First-principles data

1. bare W(110), reaction Mo(NMe2)4 → C8H23MoN4* + H* (by C-H scission; Mo(NMe2)4 = tetrakis(dimethylamido)molybdenum) at a full inhibitor layer of acetylacetone (enol) (bound by Hacac → C5H7O2* + ½ H2; 2.7 per nm²), less one molecule per cell,, 1.48 nm² cell, gas at 10 Pa: transition-state theory on rev-vdW-DF2//r2SCAN+rVV10 (remark: not checked against measurements; an unconfirmed saddle; with estimated vibrations) log10 of the backward rate constant (s⁻¹) at 250 °C 1.8, log10 γ (γ = reaction probability per collision) at 250 °C -6.7
2. amorphous SiO$_{2}$ with 4.1 OH/nm², reaction O-H* + HfCp2Cl2 → O-Hf(C5H5)2Cl* + HCl (HfCp2Cl2 = dichlorobis(cyclopentadienyl)hafnium), 10 Pa gas pressure, 1.45 nm² cell: transition-state theory on optB88-vdW//r2SCAN+rVV10 (remark: r2SCAN+rVV10 missed its lab check on sticking probabilities; a lower path may exist; one patch of a glass that a learned potential made; the slab has a lower form) log10 of the backward rate constant (s⁻¹) at 250 °C 10.0, log10 γ (γ = reaction probability per collision) at 250 °C -2.2
3. bare Mo(110), reaction MoCl5 → MoCl4* + Cl* at a full inhibitor layer of 1-hexyne (bound by BuCCH → C6H9* + ½ H2; 5.9 per nm²), less one molecule per cell,, 1.54 nm² cell, gas at 10 Pa: transition-state theory on r2SCAN+rVV10 (remark: not checked against measurements; from a constrained structure, not a true saddle; other bonds change too; the inhibitors move aside, over an unknown barrier; the rate leaves out the wait in a deeper state, so may be far too fast; the top may be a constrained point on the way into the layer; with estimated vibrations) log10 of the backward rate constant (s⁻¹) at 400 °C 2.9
4. bare TiN(100), reaction benzaldehyde → C7H5O* + H* (by C-H scission, on the surface's metal atoms), 1.16 nm² cell, gas at 10 Pa: transition-state theory on r2SCAN+rVV10 (remark: this method missed its lab check on sticking probabilities; the product is barely a minimum) log10 of the backward rate constant (s⁻¹) at 250 °C 12.7
5. bare C54 TiSi$_{2}$(001) surface, reaction Ru(acac)2(CO)2 → Ru(acac)(CO)2* + acac* (with further changes of bonds; Ru(acac)2(CO)2 = bis(acetylacetonato)dicarbonylruthenium), 10 Pa gas pressure, 1.57 nm² cell: transition-state theory on optB88-vdW//r2SCAN+rVV10 (remark: r2SCAN+rVV10 missed its lab check on sticking probabilities; a higher saddle may lie on the way; a lower, reacted state exists; crowded by its periodic images; its electronic state is in doubt; other bonds change too; the slab has a lower form) log10 of the backward rate constant (s⁻¹) at 250 °C 4.5
6. a-Si$_{3}$N$_{4}$ with an areal density of 4.3 per nm² for NH$_{2}$ and 4.3 per nm² for NH, reaction N-H* + Hf(NEtMe)4 → N-Hf(NEtMe)3* + HNEtMe (Hf(NEtMe)4 = tetrakis(ethylmethylamido)hafnium) at a full inhibitor layer of acetic acid (bound by AcOH + NH2* → C2H3O2* + NH3; 4.3 per nm²), less one molecule per cell,, 10 Pa gas pressure, 1.16 nm² cell: transition-state theory on HSE06-D3(BJ)//r2SCAN+rVV10 (remark: not checked against measurements; its edge-sharing tetrahedra may be unusually reactive; one patch of a glass that a learned potential made; the slab has a lower form; with estimated vibrations) log10 of the backward rate constant (s⁻¹) at 250 °C 12.5, log10 γ (γ = reaction probability per collision) at 250 °C -11.8
7. a-Al$_{2}$O$_{3}$ (F coverage: 7.2 nm⁻²), reaction HfCl4 → HfCl3* + Cl*, 10 Pa gas pressure, 1.11 nm² cell: transition-state theory on optB88-vdW//r2SCAN+rVV10 (remark: r2SCAN+rVV10 missed its lab check on sticking probabilities; an unconfirmed saddle; one patch of a glass that a learned potential made; the slab has a lower form; with estimated vibrations) log10 of the backward rate constant (s⁻¹) at 250 °C 8.0
8. amorphous HfO$_{2}$ with 6.7 OH/nm², reaction O-H* + Hf(OtBu)4 → O-Hf(OtBu)3* + tBuOH (Hf(OtBu)4 = tetrakis(tert-butoxo)hafnium) at a full inhibitor layer of acetic acid (bound by AcOH + OH* → C2H3O2* + H2O; 6.7 per nm²), less one molecule per cell,, 10 Pa gas pressure, 1.19 nm² cell: transition-state theory on rev-vdW-DF2//r2SCAN+rVV10 (remark: not checked against measurements; a higher saddle may lie on the way; a surface atom is drawn up, over an unknown barrier; an unconfirmed saddle; one patch of a glass that a learned potential made; with estimated vibrations) log10 of the backward rate constant (s⁻¹) at 250 °C 10.2, log10 γ (γ = reaction probability per collision) at 250 °C -14.4